pristine ruthenium (0001) substrate, Hf atom (bonded to 4 I, and to 3 Ru of the surface) of intact adsorbed HfI4, coverage 0.99 per nm² / r2SCAN ΔSCF on r2SCAN+rVV10 geometries (remark: not checked against measurements; partly dissociated, with a bond stretched by over 18%; less sure for a transition metal in a compound) / Hf 4f7/2 binding energy shift relative to Hf bonded to 4 I in gas-phase HfI₄, with the work function of the adsorbate-free surface added: -3.14 eV / initial-state component of the Hf 4f7/2 XPS chemical shift with respect to Hf coordinated by 4 I in gaseous HfI₄, after addition of the adsorbate-free substrate's work function: -0.64 eV / screening contribution to the Hf 4f7/2 binding energy shift with respect to Hf bound to 4 I in gaseous HfI₄, with the work function of the adsorbate-free surface added: -2.50 eV
an isolated pair of neutral Si and Sn atoms, lowest electronic state found, head-on collision, by centre-of-mass energy / scalar-relativistic LDA (remark: not checked against measurements) / classical turning point at 1 eV: 1.771 angstrom / classical turning point at 3 eV: 1.691 angstrom / classical turning point at 10 eV: 1.521 angstrom / classical turning point at 30 eV: 1.292 angstrom / classical turning point at 100 eV: 1.016 angstrom / classical turning point at 300 eV: 0.788 angstrom
vitreous HfSiO₄, reaction Hf-O + NH3 → Hf-NH2 + H-O of one molecule with one Hf-O bond, mean over 3 typical bonds / PBE0-D3(BJ) on r2SCAN+rVV10 geometries (remark: the same calculation in r2SCAN+rVV10 missed its lab check on reaction energies; a learned potential made the glass; the search is unsure in glasses with a metal; at some sites the attacked bond doesn't fully break) / energy of reaction from the separated gas molecule and glass, negative when energetically favored: 0.78 eV
Ga adatom on free-standing 1H-WS₂ monolayer with a WS_6 vacancy, one W removed with all six nearest S, where it lands, in a periodic sheet of 74 atoms / HSE06+rVV10 on r2SCAN+rVV10 geometries / energy of the highest occupied state referenced to the atom-side vacuum level: -6.05 eV / E_LUMO vs. vacuum level on the side with the atom: -5.28 eV
beta-Si₃N₄, Ti interstitial, net spin 2 μB at charge +2 and 3 μB at charge +1 / HSE (remark: such energies were too low in their lab check) / E_em^vert (e⁻ capture, initial q = +2): 2.49 eV / vertical defect-to-conduction-band transition energy, initial charge +1: 3.51 eV / vertical emission energy for radiative hole capture at charge state +1: 2.26 eV / Franck-Condon photoionization energy for hole release from charge +2: 3.27 eV
tetragonal Sn₂GaNb₅ (I4/mcm), r2SCAN structure / r2SCAN + Boltzmann transport with a constant mean free path (remark: this method missed its lab check; the bands' parts of the mean Hall coefficient nearly cancel, so unequal scattering could change even its sign) / ordinary low-field Hall coefficient R_H for B ∥ a at 295 K (negative for electrons): 0.388 ×10⁻¹⁰ m³/C / R_H (ordinary, B → 0, B ∥ c, T = 295 K, negative if electron-like): -5.53 ×10⁻¹⁰ m³/C / orientationally averaged weak-field ordinary Hall coefficient at 295 K: -1.58 ×10⁻¹⁰ m³/C
the gas-phase ion-pair formation e⁻ + 1,3,5-C6H3F3 → C6H2F3⁺ (SMILES Fc1[c]c(F)cc(F)c1) + H⁻ + e⁻, parent molecule: 1,3,5-trifluorobenzene / PBE0-D3(BJ)//ωB97X-D3(BJ) (remark: not checked against measurements) / thermochemical threshold at 0 K: 13.72 eV
fluorinated monoclinic HfO₂(001) surface with 7.6 bridging F atoms per nm², Cl atom (bonded to Hf of the surface) of reacted SiMe3Cl (split into C3H9Si (on O) and Cl (on Hf)), coverage 0.95 per nm² / r2SCAN+rVV10 (remark: one of several forms of this termination; the surface is metastable, as it has a lower form; other products may be lower) / adsorbate–substrate bond distance d(Cl–Hf): 2.42 angstrom / z − z(top heavy atom of the adsorbate-free surface): 1.2 angstrom
dissociation of adsorbed cyclo[C(CH₃)(SiCl)CHCHCHCH] into adsorbed MeCp and SiCl on the Si-terminated (011) surface of PtSi (lattice parameters b < a < c) / harmonic transition-state theory on RPBE//rev-vdW-DF2 (remark: no saddle, as the path falls straight to the products) / log₁₀(k_−1/s⁻¹), reverse step, per site with θ = 1 for each reacting adsorbate, T = 300 °C: 6.2
the gas-phase reaction Ru(EtCp)(dmpd) → Ru(dmpd) + EtCp, dmpd: 2,4-dimethylpentadienyl / a collision-limit estimate on PBE0-D3(BJ) with Lindemann falloff (remark: not checked against measurements) / log k upper limit (base 10, k in s⁻¹) at 300 °C and 100 Pa N₂: -23.7
wurtzite Al₀.₇₅Sc₀.₂₅N doped with Zn on 18.8% of cation sites and charge-compensated by vacancies on 6.25% of the N sites, stress-free, one quasi-random Al27Sc12Zn9N45 cell / HSE (remark: the same calculation in r2SCAN+rVV10 missed its lab check) / k_t²: 17.2 %
distorted, bare (100) slab of cubic TaN, F atom (bonded to Ta of the surface; F-surface Ta 1.88 Å) of reacted NF3 (split into N (on Ta) and 3 × F (on Ta)), coverage 0.65 per nm² / PBEsol ΔSCF on r2SCAN+rVV10 geometries (remark: not checked against measurements; the thin slab distorts; the surface is metastable, as it has a lower form; the slab is probably too thin, so it may be 0.4 eV off; other products may be lower) / chemical shift of the fluorine 1s binding energy relative to fluorine bonded to nitrogen in NF₃ vapour, corrected by adding the work function of the adsorbate-free surface: -6.01 eV
gas-phase dissociation ZnH(OEt) → ZnH + OEt / B2GP-PLYP-D3(BJ)//ωB97X-D3(BJ) (remark: not checked against measurements; a structure keeps a stray imaginary mode) / ΔE_diss(0 K): 3.75 eV
TiAlN2 (I41/amd), Ni on Al's site, an ordered alloy / optB86b-vdW on r2SCAN geometries (remark: not checked against measurements) / heat of solution of nickel (references: bulk Ni and bulk Al): 3.12 eV
solid phase of SiBr₄, molecular crystal, space group P21/c, 4 formula units per primitive cell / r2SCAN+rVV10//rev-vdW-DF2 (remark: the same calculation in rev-vdW-DF2 missed its lab check on differences between like compounds) / sublimation energy excluding zero-point and thermal contributions: 58.5 kJ/mol / molar sublimation enthalpy Δ_subH_m(298 K): 53.7 kJ/mol
amorphous InGaZnO₄ with a low mass density of 4.75 g cm⁻³, O atom (bonded to 3 In and 1 Zn; 3.90 Å from the defect) at an O vacancy (charge +2; the missing O was bonded to 3 In; nearest metals In at 2.3 Å, In at 2.5 Å, In at 2.7 Å, Ga at 3.2 Å and Ga at 3.6 Å) / r²SCAN (remark: not checked against measurements; a learned potential made the glass; without the cell's charged background, about 0.2 eV higher per unit of positive charge; with the core hole its sign may differ) / ΔE_B(O 1s, initial state) with respect to the pristine-film O average: 0.19 eV / O 1s binding energy shift in the initial-state approximation, relative to the same atom without the defect: -0.02 eV